DFT results

formula, symmetry, case, method, remark, strain normal to the (100) plane [%]
tetragonal CaMg₂Ag₂, I4/mmm, -1% biaxial strain in the (100) plane, r²SCAN, "doubtful: the k-mesh, or the interpolation on it, may be too coarse", 1.406
monoclinic RbSiH₂, C2, +2% biaxial strain in the (100) plane, r²SCAN, -, -1.695
monoclinic SrLaO₄, Cm, +1.5% biaxial strain in the (100) plane, r²SCAN, -, -1.582
monoclinic NaTaOCl₄, C2, -1.6% biaxial strain in the (100) plane, rVV10, -, 0.985